Calculated properties

Crystal  Space group  Case  Method  Result  expt.
CeThO4  R-3m  temperature: 300  Boltzmann equation in PET-OMat, on a structure that the potential relaxed and DFT didn't  mean LTC at 300 K (phonon Boltzmann equation, machine-learned force field) 8.10 W/m-K; MLIP-BTE lattice thermal conductivity κ_L in the best-conducting direction at 300 K 8.21 W/m-K; phonon thermal conductivity κ_ph in the direction where it is lowest, from the Boltzmann equation with an ML potential at 300 K 8.04 W/m-K; κ_L,max/κ_L,min at 300 K (MLIP, BTE) 1.02; directionally averaged lattice thermal conductivity κ_L of the isotopically pure crystal at 300 K from the phonon BTE with an ML potential 8.10 W/m-K; mean ratio of phonon linewidth to phonon frequency at 300 K from the Boltzmann equation with MLIP force constants 2.74 %  -
Sr21Nd6O26(110) slab  I4/mmm  -  DFT-r2SCAN  vacuum work function 2.92 eV  -
In2SeS2  I41md  temperature: 300  Boltzmann equation in the hybrid HSE06  direction-averaged lattice thermal conductivity κ_lat at 300 K from the HSE06 phonon BTE 1.72 W/m-K; mean relative phonon linewidth at 300 K (BTE, HSE06) 2.62 %  -
breathing pyrochlore CuInCr4S8  -  temperature: 300  Boltzmann equation in the hybrid HSE06  mean relative phonon linewidth at 300 K (BTE, HSE06) 0.95 %; proportion of lattice thermal conductivity due to interband phonon tunnelling at 300 K (Boltzmann transport, HSE06) 1.67 %  -
Hf2O3Se  P21  -  HSE06, on the structure from r2SCAN+rVV10, of the electrons alone, at long wavelengths  birefringence at the HSE06 level 0.077; refractive index from the HSE06 hybrid functional 2.355  -
InAs  Pbam  -  r2SCAN+rVV10  incompressibility 58 GPa  InAs (zincblende, F-43m): bulk modulus 57.9 GPa
IrPSe  Pca21  -  r2SCAN+rVV10  modulus of rigidity 124 GPa; modulus of elasticity in tension 306 GPa  -
AgPdAl2O4  R-3m  -  DFT-r2SCAN  magnetization M 0.00 μ_B/atom  -